Simulation summary

Task: estimate the HSE06 result for a nearest-neighbor $\mathrm{As_{Si}}$–$\mathrm{N_{i}}$ pair in 4H-SiC (4H polytype, charge +1, spin 1/2, on the quasi-cubic site of Si, about C1 symmetry, nucleus: C with 4 Si at 1.86 to 1.89 Å, 2.81 Å from the atom with the most spin).
Answer: ¹³C isotropic hyperfine parameter a$_{iso}$ 16.8 MHz, dipolar ¹³C hyperfine coupling constant T (A∥ = a$_{iso}$ + 2T) 3.05 MHz, net spin within the atom's Voronoi cell 0.027 electrons, s contribution to the site's PAW-sphere spin magnetisation 0.003 electrons and p-projected spin magnetization within the atom's PAW sphere 0.014 electrons